Calculated properties

We ran DFT (r2SCAN) on an additional O atom in a-Ru50Zr50 (in one cell, at the highest saddle of the easiest endless path, with nearby atoms Zr 2.04, Zr 2.04, Ru 2.06 Å away) (remark: a learned potential made the glass) and found that its ν_imag of O, frozen host, lowest of three modes is 214 1/cm, its vibrational wavenumber of O in the frozen host (intermediate of three modes) is 464 1/cm and its ω_max of the three O vibrational modes in the frozen-host approximation is 571 1/cm.
We ran DFT (r2SCAN) on an additional O atom in a-Pd80Si20 (in one cell, at the highest saddle of the easiest endless path, with nearby atoms Pd 2.13, Pd 2.15, Pd 2.24, Pd 2.24, Pd 2.61, Pd 2.64 Å away) (remark: a learned potential made the glass) and found that its ν_imag of O, frozen host, lowest of three modes is 102 1/cm, its vibrational wavenumber of O in the frozen host (intermediate of three modes) is 323 1/cm and its ω_max of the three O vibrational modes in the frozen-host approximation is 362 1/cm.